At the r2SCAN+rVV10 level, the monoclinic CuIn5Te8 (121) surface (C2) shows a surface energy of 0.5 J/m2.
According to r²SCAN, the triclinic Cs2Bi2O5 (010) surface (P1) has a surface energy of 0.2 J/m2.
According to r²SCAN, the monoclinic YGa3N4 (10-1) surface (Cm) has a surface energy of 1.3 J/m2.
According to r²SCAN, the tetragonal Nb4Co4Si7 (101) surface (I4/mmm) (non-spin-polarized) has a surface energy of 2.5 J/m2.
At the r2SCAN+rVV10 level, the tetragonal LiAlSnSe4 (121) surface (I-4) shows a surface energy of 0.7 J/m2.
At the r2SCAN+rVV10 level, the hexagonal KAuTe (11-22) surface (P63/mmc) shows a surface energy of 0.4 J/m2.
At the r²SCAN level, the trigonal CaZn7O8 (21-30) surface (P3m1) shows a surface energy of 1.0 J/m2.
At the GGA-PBEsol level, the rhombohedral SrBi2Te4 (0001) surface (R-3m) shows a surface energy of 0.1 J/m2.